Computed values

With MS1, we obtain for SnCdSeTe (P4mm, No. 99) a calculated E_gap of 0.00 eV. Calculations on intermetallic Ni₃Pb (I4/mmm, No. 139) with HSE06 hybrid DFT yield a calculated E_gap of 0.00 eV. Calculations on Cd3HgZn2Te6 (P3m1) (at 0.5 GPa) with GLLB-SC yield a calculated E_gap of 0.73 eV. Calculations on Al₃BAs₄ (R3m, No. 160) with r2SCAN meta-GGA yield a calculated E_gap of 0.66 eV. With DFT-LDA, we obtain for hafnium titanium nitride (HfTi₂N₂) (Immm, No. 71) (at 10 GPa) a calculated E_gap of 0.00 eV. Calculations on In5Al3P8 (Cm) with DSH yield a calculated E_gap of 2.32 eV. With DFT-LDA, we obtain for HfZr₂S₂Se₄ (P3m1, No. 156) (-0.75% biaxial strain in the (0001) plane) (remark: doubtful: the gap is so narrow that the bands may be crossed or inverted) a calculated E_gap of 0.12 eV. With r2SCAN meta-GGA, we obtain for intermetallic RuPt (P4/mmm, No. 123) (on the lattice of CoPt) a calculated E_gap of 0.00 eV. Calculations on tetragonal PbTiO3 (P4mm) with GLLB-SC yield a calculated E_gap of 3.25 eV. With HSE06 hybrid DFT, we obtain for KBa2O6I (Fm-3m) a calculated E_gap of 5.09 eV. Calculations on intermetallic V₁₀CoNi (C2/m, No. 12) with HSE06 hybrid DFT yield a calculated E_gap of 0.00 eV. In experiments on unstrained Cu2ZnGeS4 (kesterite, I-4), the optical gap is 1.85 eV (powder, 298 K, direct-transition Tauc plot, synthesized with 5% sulfur excess, diffuse reflectance). Calculations on kesterite copper zinc germanium sulfide (I-4, No. 82) (+1.5% biaxial strain in the (110) plane) with PBE0-1/3 yield a calculated E_gap of 3.32 eV. With HSE06 hybrid DFT, we obtain for TaRh2 (Cmmm) (-0.8% biaxial strain in the (001) plane) a calculated E_gap of 0.00 eV. Calculations on tungsten mononitride (P-62m, No. 189) with HSE06 hybrid DFT yield a calculated E_gap of 0.00 eV. When KTaO3 (Pm-3m) is measured, the band gap is 3.62 eV (perovskite, cubic, 286 K, second of two analyses, Faraday effect). With HSE06 hybrid DFT, we obtain for potassium tantalate (Pm-3m, No. 221) a calculated E_gap of 3.52 eV. With revM06, we obtain for yttrium rhodium hydride (YRhH₆) (R-3m, No. 166) a calculated E_gap of 3.66 eV.